Simulation summary

r2SCAN gives hexagonal CaAlSn (P6_3/mmc) a net moment of 0.00 μB/atom.
HSE06 gives tetragonal HfO2 (hafnium oxide) (P4/nmm) a net moment of 0.00 μB/atom.
r²SCAN+rVV10 predicts that tetragonal LaTeBr (P4/nmm) has a net moment of 0.00 μB/atom.
r²SCAN+rVV10 predicts that tetragonal ordered Sr0.5Ca0.5O (I4_1/amd) has a net moment of 0.00 μB/atom.
r²SCANh gives hexagonal Na2LiAs (P6_3/mmc) a net moment of 0.00 μB/atom.
r2SCAN gives hexagonal SrAgPb (P-6m2) a net moment of 0.00 μB/atom.
r2SCAN gives hexagonal Rh4IrB4 (P6_3/mmc) a net moment of 0.00 μB/atom.
r²SCAN+rVV10 predicts that orthorhombic RbMn2ScTe4 (Fmm2) has a net moment of 0.00 μB/atom.